Simulation summary

1. Sr2CdBi2 in Cmc21, orthorhombic: r2SCAN0 theoretical band gap 1.26 eV
2. Ca4PCl5 in C2/m, +1% uniaxial strain along [100]: DD-PBE0 theoretical band gap 3.90 eV
3. MgScZr2N in P4/mmm, tetragonal: HSE (remark: without LO-TO splitting) maximum zone-center phonon frequency (no LO-TO splitting) 527 1/cm
4. LaMnCo2 in R-3m, rhombohedral: optPBE-vdW theoretical band gap 0.00 eV
5. ordered Zn0.8Cd0.2S0.4Te0.6 in Cm, monoclinic: Stillinger-Weber (force field) isotropic shear modulus μ (Hill approximation) 29.76 GPa, Young's modulus (Voigt–Reuss–Hill average) 78.26 GPa, frequency of the highest optical mode at Γ in the computed cell 427.6 1/cm, ΔE_mix vs. Imm2 Cd5S2Te3 and Imm2 Zn5S2Te3 -2.637 meV atom⁻¹, Poisson's ratio (Voigt–Reuss–Hill average) 0.315, longitudinal wave speed cL in a polycrystal 4.566 km s⁻¹
6. gallium(III) antimonide (GaSb) in P42/mnm, tetragonal: HISS theoretical Eg^dir 1.260 eV [experiment: GaSb (sphalerite, F-43m): band gap = 0.72 eV]
7. ordered HfZrGe0.5Si0.5 in C2, monoclinic: r²SCAN ρ 9.180 g cm⁻³, average distance from each atom to its closest neighbor 2.763 angstrom, lattice parameter a 8.470 angstrom, lattice constant b 6.615 angstrom, lattice constant c 5.292 angstrom, β angle of the conventional unit cell 128.7 degrees
8. CsNa2InCl6 in R3: GGA-PBEsol volume 28.4 Å³/atom
9. Si3GeSn2 in I-4m2, +3% biaxial strain in the (001) plane: DFT-LDA volume 25.2 Å³/atom
10. Ta5Pt in C2/m, monoclinic, biaxially strained by +1.5% in the (100) plane: r²SCAN (remark: without LO-TO splitting) maximum zone-center phonon frequency (no LO-TO splitting) 185 1/cm
11. Cu6GaGe in P-6m2: SevenNet-0 (machine-learned potential) (remark: without LO-TO splitting) maximum zone-center phonon frequency (no LO-TO splitting) 217 1/cm
12. Ru5Al3 in P-6m2: PET-OMAD-S (machine-learned potential) compression modulus 176 GPa